Simulation summary

## orthorhombic BaFeGe [Pnma]
PBE results
unit cell dimension a: 6.105 Å
lattice parameter b: 4.262 Å
unit cell dimension c: 12.32 Å

## BP, sheet
PBEsol results
electron affinity χ: 4.30 eV